crystal	symmetry	method	result
rhombohedral rubidium barium plutonium oxide Rb₄BaPu₃O₁₂	No. 148	r2SCAN+U	magnetization 0.20 T
monoclinic strontium palladium oxide Sr₂Pd₃O₈	No. 12	r2SCAN	V_zz at the Sr nucleus -9.81 ×10²¹ V/m²; asymmetry parameter of the electric field gradient at Sr 0.08; abs(C_Q) for Sr 72.3 MHz; Sr NQR frequency ν_NQR (highest line) 12.0 MHz
trigonal V₆C₅	-	r2SCAN	shear modulus of elasticity 186 GPa; Young's modulus 447 GPa; Poisson coefficient 0.20; crystallographic density D_x 5.69 g/cm³; bulk modulus of elasticity 250 GPa; universal elastic anisotropy index 0.04
trigonal barium magnesium zinc germanide BaMgZn₂Ge₂	No. 164	r2SCAN	Ge 4p electron count per atom (filled states) 4.2; normalized first moment of the occupied Ge 4p projected density of states about E_F -2.66 eV